Calculated properties

compound & symmetry & theory & mean electron mass [electron masses] \\
\hline
hexagonal LiCaAs & P-6m2, #187 & SCAN+rVV10 & 0.60 \\